Relaxed structures from a DFT study of the N vacancy at the perfect screw dislocation in BN (F-43m)

They can include metastable forms and reference structures, such as a clean host or a free molecule. Learned potentials proposed many of the starting structures, and made any amorphous part.

The defect in the dipole's cell (B288N287, charge +1), relaxed in r2SCAN:
575
Lattice="13.5706 -12.5353 1.2763 13.1723 12.5353 -1.2763 0 0 10.2107" pbc="T T T"
N 7.884 5.996 -0.609
B 9.373 6.503 -0.485
N 9.372 8.058 -0.467
N 10.877 3.889 -0.358
N 16.782 6.029 -0.358
B 18.261 6.556 -0.431
B 10.847 8.587 -0.357
N 15.315 3.932 -0.275
B 12.35 4.423 -0.316
B 16.782 4.472 -0.327
N 12.342 5.99 -0.344
B 13.816 6.523 -0.317
N 13.808 8.088 -0.293
B 15.28 8.623 -0.283
N 10.841 10.15 -0.279
N 13.874 1.824 -0.157
B 15.326 2.368 -0.191
N 15.26 10.19 -0.204
B 12.3 10.683 -0.183
N 12.477 -0.291 0.031
B 9.507 0.192 0.009
B 25.091 0.242 0.011
B 2.74 0.284 0.022
B 13.916 0.255 -0.017
B 16.928 -1.807 0.193
N 8.152 -0.387 0.246
B 7.048 0.386 0.244
N 2.704 1.851 0.168
N 11.05 -2.403 0.253
B 4.159 2.397 0.251
N 4.159 3.952 0.34
N 9.575 -4.488 0.457
B 19.95 -3.901 0.51
N 19.95 -2.331 0.463
B 8.085 -1.861 0.482
N 7.129 1.864 0.505
B 21.993 2.375 0.535
N 22.001 3.911 0.536
B 5.639 4.475 0.457
B 7.131 6.533 0.601
B 6.575 -3.9 0.767
N 6.571 -2.338 0.815
B 21.455 -1.855 0.791
N 20.492 1.878 0.786
B 8.649 2.33 0.791
N 8.639 3.894 0.76
B 19.002 4.481 0.826
N 10.119 5.974 0.836
N 19.01 6.028 0.799
N 5.086 -4.42 0.865
N 17.528 3.954 0.938
B 10.127 4.411 0.86
B 11.598 6.503 0.91
B 16.036 6.546 0.94
N 11.593 8.066 0.933
N 21.518 -0.369 1.033
B 20.406 0.401 1.048
B 17.524 2.401 1.029
N 13.1 3.908 0.994
B 14.567 4.446 0.99
N 14.562 6.01 0.961
N 16.029 8.109 0.962
B 13.064 8.6 0.993
B 3.55 -1.808 1.081
N 11.66 1.798 1.077
N 16.078 1.852 1.109
B 13.117 2.34 1.077
N 13.048 10.166 1.073
B 14.507 10.706 1.115
N 25.84 -0.284 1.239
N 10.291 -0.321 1.343
N 14.673 -0.262 1.299
N 3.493 -0.235 1.252
N 19.067 -0.201 1.303
B 11.717 0.223 1.265
B 22.85 0.229 1.331
B 0.543 0.258 1.292
B 4.921 0.322 1.333
B 16.112 0.285 1.253
B 14.711 -1.831 1.432
N 11.855 -10.733 1.481
B 13.32 -10.19 1.478
N 13.256 -2.375 1.47
N 17.693 -2.325 1.549
B 10.3 -1.881 1.526
N 4.904 1.878 1.525
N 13.3 -8.63 1.557
B 14.772 -8.089 1.562
N 14.765 -6.528 1.588
B 11.802 -6.034 1.635
B 16.24 -5.991 1.611
N 11.799 -4.477 1.606
N 16.235 -4.428 1.588
B 13.268 -3.938 1.55
B 17.71 -3.898 1.629
B 19.159 -1.795 1.583
N 22.786 1.791 1.628
B 10.324 -8.115 1.7
N 10.32 -6.564 1.713
N 8.838 -2.421 1.703
B 6.366 2.409 1.708
N 19.213 -6.508 1.756
B 8.829 -3.952 1.776
N 6.387 3.945 1.781
N 20.702 -4.443 1.868
B 7.884 4.437 1.95
B 21.248 4.452 1.895
N 7.883 5.994 1.944
B 7.327 -5.997 1.956
N 7.329 -4.445 1.96
B 22.197 -3.951 2.046
N 22.205 -2.412 2.115
B 19.725 2.42 2.136
N 19.754 3.951 2.057
B 9.373 6.499 2.067
B 18.261 6.557 2.124
N 9.374 8.051 2.086
B 4.335 -3.897 2.2
B 5.786 -1.796 2.249
N 9.427 1.778 2.226
N 10.877 3.887 2.195
B 12.351 4.421 2.237
B 16.781 4.472 2.227
N 12.344 5.986 2.209
N 16.781 6.03 2.196
B 13.817 6.521 2.236
B 10.85 8.575 2.197
N 4.315 -2.327 2.28
B 23.666 -1.878 2.285
N 18.274 1.882 2.31
B 10.894 2.316 2.277
N 15.315 3.932 2.278
N 13.81 8.086 2.26
B 15.281 8.622 2.27
N 10.846 10.135 2.279
N 15.261 10.19 2.35
N 13.874 1.824 2.396
B 15.326 2.368 2.362
B 12.303 10.678 2.371
N 1.294 -0.261 2.527
N 23.657 -0.314 2.49
N 5.695 -0.207 2.534
B 13.916 0.255 2.535
B 18.287 0.326 2.501
N 12.477 -0.291 2.583
N 16.868 -0.234 2.577
B 9.506 0.192 2.562
B 25.088 0.231 2.564
B 2.739 0.285 2.576
N 14.071 -10.71 2.709
B 15.529 -10.167 2.744
B 12.504 -1.858 2.723
B 16.922 -1.807 2.746
N 2.705 1.851 2.721
B 11.092 -10.207 2.842
N 15.516 -8.604 2.827
N 14.015 -4.452 2.838
B 15.484 -3.914 2.831
N 11.05 -2.402 2.806
N 15.467 -2.347 2.752
N 8.152 -0.387 2.798
B 7.048 0.386 2.797
B 4.159 2.397 2.804
N 11.074 -8.647 2.913
B 12.554 -8.111 2.868
B 16.986 -8.066 2.881
N 12.546 -6.552 2.89
N 16.985 -6.507 2.91
B 14.021 -6.014 2.864
B 11.053 -3.957 2.894
N 4.159 3.952 2.893
B 9.573 -6.032 3.037
B 18.465 -5.982 2.985
N 9.575 -4.486 3.01
N 18.462 -4.42 2.964
N 19.945 -2.335 3.013
B 8.085 -1.861 3.035
B 5.638 4.474 3.01
B 19.946 -3.903 3.061
N 7.129 1.863 3.058
B 22.01 2.342 3.065
N 22.007 3.896 3.081
N 8.08 -6.537 3.167
B 7.13 6.532 3.153
B 6.575 -3.9 3.321
B 21.451 -1.86 3.341
N 20.497 1.868 3.333
B 8.649 2.33 3.344
N 8.639 3.893 3.313
N 5.086 -4.42 3.418
N 6.571 -2.338 3.369
B 10.127 4.41 3.413
B 19.005 4.48 3.379
N 10.12 5.971 3.39
N 19.01 6.028 3.354
N 13.1 3.907 3.547
N 17.529 3.954 3.493
B 14.567 4.446 3.543
N 14.562 6.009 3.515
B 11.6 6.497 3.463
B 16.036 6.546 3.493
N 11.596 8.057 3.486
N 16.029 8.109 3.515
B 13.066 8.595 3.546
B 3.55 -1.807 3.634
N 21.519 -0.383 3.592
B 20.412 0.391 3.595
N 11.66 1.798 3.63
B 13.117 2.339 3.63
B 17.525 2.402 3.582
N 13.051 10.163 3.627
N 16.078 1.852 3.663
B 14.509 10.704 3.668
N 25.841 -0.29 3.797
N 3.493 -0.235 3.806
B 11.717 0.223 3.818
B 22.868 0.198 3.83
B 0.543 0.256 3.844
B 16.109 0.285 3.806
N 10.291 -0.321 3.896
N 14.672 -0.262 3.854
N 19.066 -0.205 3.851
B 4.921 0.322 3.886
N 11.857 -10.735 4.032
B 13.319 -10.192 4.029
N 13.255 -2.375 4.023
B 14.709 -1.831 3.985
N 13.3 -8.63 4.11
B 14.772 -8.089 4.114
N 14.765 -6.528 4.141
N 16.234 -4.428 4.141
B 13.268 -3.938 4.104
N 17.691 -2.327 4.102
B 10.3 -1.881 4.08
B 19.155 -1.795 4.13
N 4.904 1.878 4.078
B 11.801 -6.034 4.189
B 16.24 -5.991 4.164
N 11.798 -4.477 4.159
B 17.709 -3.899 4.181
N 22.796 1.773 4.171
B 10.326 -8.12 4.251
N 10.32 -6.565 4.266
N 19.213 -6.509 4.309
B 8.829 -3.952 4.33
N 8.837 -2.421 4.256
B 6.366 2.409 4.261
N 6.388 3.945 4.334
N 20.702 -4.446 4.42
B 21.256 4.434 4.445
B 7.328 -5.999 4.511
N 7.329 -4.445 4.515
B 7.884 4.437 4.503
N 7.884 5.994 4.497
B 22.198 -3.958 4.596
N 19.759 3.944 4.608
B 9.374 6.496 4.62
N 9.376 8.049 4.64
N 22.208 -2.424 4.665
B 19.735 2.411 4.682
N 10.877 3.887 4.749
N 16.781 6.03 4.749
B 18.261 6.556 4.676
B 10.854 8.564 4.745
B 4.335 -3.897 4.753
N 4.315 -2.327 4.833
B 23.671 -1.894 4.827
B 5.787 -1.796 4.802
N 9.427 1.778 4.779
B 10.894 2.316 4.831
N 15.315 3.932 4.831
B 12.351 4.42 4.791
B 16.782 4.472 4.779
N 12.344 5.985 4.764
B 13.817 6.52 4.79
N 13.81 8.085 4.814
B 15.282 8.621 4.823
N 10.853 10.124 4.819
N 13.874 1.824 4.949
N 18.279 1.879 4.862
B 15.326 2.368 4.915
N 15.262 10.189 4.903
B 12.306 10.669 4.921
N 23.663 -0.333 5.04
B 18.291 0.326 5.048
N 1.292 -0.262 5.082
N 12.477 -0.291 5.137
N 5.695 -0.207 5.086
N 16.871 -0.234 5.131
B 9.506 0.192 5.115
B 25.087 0.223 5.112
B 2.739 0.285 5.129
B 13.915 0.255 5.089
N 14.071 -10.712 5.262
B 15.528 -10.167 5.297
N 15.468 -2.347 5.306
B 12.504 -1.858 5.276
B 16.924 -1.807 5.299
B 7.048 0.386 5.349
N 2.704 1.851 5.275
B 11.094 -10.217 5.386
N 15.516 -8.605 5.38
B 12.553 -8.114 5.419
B 16.986 -8.066 5.434
N 12.546 -6.554 5.443
B 14.021 -6.015 5.417
N 14.015 -4.453 5.391
B 11.053 -3.958 5.447
B 15.485 -3.914 5.384
N 11.049 -2.403 5.359
N 8.152 -0.387 5.351
B 4.159 2.398 5.357
N 4.16 3.953 5.446
N 11.076 -8.652 5.465
N 16.985 -6.507 5.463
B 18.465 -5.982 5.537
N 18.463 -4.42 5.517
B 9.574 -6.036 5.59
N 9.575 -4.489 5.564
B 19.947 -3.904 5.613
N 19.948 -2.338 5.566
B 8.085 -1.86 5.588
N 7.129 1.864 5.611
B 22.03 2.3 5.612
N 22.016 3.873 5.636
B 5.639 4.475 5.563
N 8.083 -6.546 5.72
B 7.133 6.534 5.706
B 6.575 -3.9 5.874
N 6.571 -2.337 5.922
B 21.45 -1.876 5.884
N 20.509 1.853 5.882
B 8.649 2.33 5.896
N 8.64 3.894 5.866
B 19.005 4.478 5.928
N 10.12 5.973 5.944
N 19.011 6.027 5.905
N 5.086 -4.42 5.971
N 17.529 3.953 6.044
B 10.127 4.41 5.966
B 11.599 6.499 6.018
B 16.036 6.545 6.046
N 11.593 8.065 6.04
N 21.538 -0.404 6.149
B 20.427 0.381 6.144
B 17.526 2.401 6.131
N 13.1 3.907 6.101
B 14.567 4.446 6.096
N 14.562 6.009 6.068
N 16.03 8.109 6.068
B 13.066 8.597 6.1
B 3.551 -1.808 6.187
N 11.66 1.798 6.183
N 16.079 1.852 6.215
B 13.117 2.339 6.183
N 13.05 10.163 6.178
B 14.51 10.703 6.22
B 22.89 0.121 6.338
N 10.291 -0.321 6.448
N 14.674 -0.262 6.407
N 25.827 -0.294 6.356
N 3.494 -0.235 6.359
N 19.078 -0.208 6.405
B 11.717 0.223 6.371
B 0.547 0.256 6.399
B 4.922 0.322 6.438
B 16.112 0.286 6.359
B 14.711 -1.831 6.539
N 11.857 -10.744 6.583
B 13.317 -10.196 6.579
N 13.256 -2.375 6.576
B 10.3 -1.881 6.632
N 4.905 1.878 6.63
N 13.299 -8.633 6.663
B 14.771 -8.091 6.667
N 14.765 -6.529 6.694
B 11.801 -6.038 6.741
B 16.24 -5.991 6.717
N 11.798 -4.479 6.712
N 16.236 -4.428 6.694
B 13.268 -3.939 6.656
B 17.712 -3.897 6.735
N 17.696 -2.326 6.655
B 19.163 -1.795 6.685
N 22.819 1.709 6.738
B 10.327 -8.131 6.802
N 10.32 -6.571 6.819
N 8.837 -2.422 6.809
B 6.367 2.409 6.813
N 19.214 -6.507 6.862
B 8.829 -3.953 6.882
N 6.388 3.946 6.887
N 20.708 -4.44 6.973
B 21.255 4.435 6.989
N 7.885 5.997 7.05
B 7.329 -6.001 7.06
N 7.33 -4.447 7.066
B 22.205 -3.957 7.15
B 7.885 4.438 7.055
N 22.222 -2.409 7.211
B 19.731 2.415 7.227
N 19.758 3.943 7.155
B 9.375 6.5 7.174
B 18.262 6.556 7.227
N 9.374 8.058 7.192
B 4.335 -3.897 7.305
B 23.676 -1.902 7.316
N 9.427 1.778 7.331
N 10.877 3.888 7.301
B 12.351 4.421 7.344
B 16.782 4.472 7.331
N 12.343 5.988 7.316
N 16.782 6.029 7.301
B 13.817 6.522 7.343
B 10.843 8.589 7.293
N 4.316 -2.327 7.385
B 5.787 -1.796 7.355
N 18.28 1.879 7.411
B 10.894 2.316 7.383
N 15.315 3.932 7.384
N 13.809 8.087 7.366
B 15.281 8.622 7.376
N 10.83 10.186 7.357
N 13.874 1.824 7.502
B 15.326 2.368 7.467
N 15.261 10.189 7.455
B 12.299 10.681 7.471
N 1.294 -0.262 7.633
N 5.695 -0.207 7.639
B 13.916 0.255 7.642
B 18.296 0.328 7.597
N 12.477 -0.291 7.689
N 16.878 -0.234 7.685
B 9.507 0.192 7.668
B 25.136 0.222 7.656
B 2.742 0.284 7.681
N 14.067 -10.715 7.816
B 12.504 -1.858 7.829
N 2.705 1.851 7.826
B 11.089 -10.239 7.935
B 15.529 -10.168 7.85
N 15.515 -8.606 7.933
N 14.015 -4.454 7.944
B 15.486 -3.914 7.937
N 11.049 -2.403 7.912
N 15.47 -2.347 7.858
B 16.929 -1.807 7.853
N 8.152 -0.387 7.904
B 7.049 0.386 7.902
B 4.16 2.398 7.909
N 11.073 -8.666 8.019
B 12.55 -8.121 7.971
B 16.987 -8.065 7.987
N 12.544 -6.558 7.996
N 16.986 -6.506 8.015
B 14.02 -6.017 7.969
B 11.053 -3.959 7.999
N 4.16 3.953 7.998
B 9.574 -6.037 8.14
B 18.468 -5.98 8.09
N 9.575 -4.489 8.115
N 18.468 -4.415 8.069
N 19.968 -2.322 8.121
B 8.085 -1.861 8.14
B 5.639 4.476 8.115
B 19.957 -3.896 8.168
N 7.129 1.864 8.163
B 22.002 2.336 8.168
N 22.01 3.886 8.179
N 8.083 -6.547 8.268
B 7.133 6.535 8.259
B 6.575 -3.901 8.425
B 21.493 -1.848 8.443
N 20.501 1.866 8.429
B 8.649 2.33 8.449
N 8.64 3.895 8.419
N 5.086 -4.42 8.523
N 6.572 -2.338 8.474
B 10.127 4.412 8.519
B 19.004 4.478 8.48
N 10.119 5.977 8.495
N 19.011 6.026 8.456
N 17.529 3.953 8.595
B 14.568 4.446 8.648
N 14.562 6.01 8.62
B 11.596 6.506 8.567
B 16.036 6.546 8.598
N 11.589 8.077 8.587
N 16.029 8.109 8.62
B 13.063 8.602 8.65
B 3.551 -1.808 8.739
N 21.594 -0.344 8.66
B 20.43 0.4 8.667
N 11.66 1.798 8.736
B 13.117 2.34 8.735
B 17.526 2.4 8.685
N 13.1 3.908 8.653
N 13.045 10.168 8.728
N 16.079 1.852 8.767
B 14.507 10.705 8.772
N 25.827 -0.292 8.89
N 3.494 -0.235 8.911
B 11.718 0.223 8.923
B 0.55 0.257 8.947
B 16.114 0.285 8.912
N 10.291 -0.321 9.001
N 14.675 -0.262 8.958
N 19.1 -0.204 8.963
B 4.922 0.322 8.991
N 11.829 -10.772 9.139
B 13.32 -10.203 9.135
N 13.256 -2.375 9.128
B 14.711 -1.831 9.09
N 13.294 -8.64 9.215
B 14.771 -8.093 9.219
N 14.764 -6.531 9.246
N 16.236 -4.427 9.246
B 13.268 -3.939 9.208
N 17.702 -2.323 9.207
B 10.3 -1.881 9.184
B 19.174 -1.796 9.243
B 22.72 0.329 9.217
N 4.905 1.878 9.183
B 10.326 -8.127 9.35
B 11.801 -6.037 9.293
B 16.241 -5.991 9.269
N 11.798 -4.479 9.264
B 17.714 -3.896 9.287
N 22.756 1.821 9.333
N 10.32 -6.57 9.37
N 19.214 -6.506 9.414
B 8.83 -3.953 9.433
N 8.838 -2.422 9.361
B 6.367 2.409 9.366
N 6.388 3.946 9.439
N 20.706 -4.439 9.526
B 21.248 4.447 9.548
B 7.328 -6 9.611
N 7.33 -4.447 9.617
B 7.885 4.438 9.608
B 22.199 -3.947 9.704
N 19.756 3.947 9.71
N 22.208 -2.402 9.769
B 19.724 2.418 9.793
B 4.335 -3.897 9.857
N 4.315 -2.327 9.938
B 23.663 -1.862 9.927
B 5.787 -1.796 9.907
N 9.427 1.778 9.884
B 10.894 2.316 9.936
N 18.277 1.88 9.965
N 23.667 -0.302 10.121
N 1.292 -0.262 10.183
N 5.695 -0.207 10.192
N 16.876 -0.233 10.233
B 18.297 0.327 10.158
N 14.068 -10.715 10.366
B 15.53 -10.168 10.402
N 15.47 -2.347 10.41
B 12.504 -1.858 10.381
B 11.088 -10.21 10.508
N 15.515 -8.606 10.485
B 12.553 -8.115 10.525
B 16.987 -8.066 10.539
N 12.545 -6.555 10.547
B 14.021 -6.015 10.522
N 14.015 -4.453 10.496
B 15.486 -3.914 10.489
N 11.073 -8.653 10.57
N 16.985 -6.507 10.568
B 18.466 -5.981 10.643
N 18.464 -4.418 10.622
B 11.053 -3.958 10.551
B 9.574 -6.034 10.692
N 8.081 -6.542 10.82
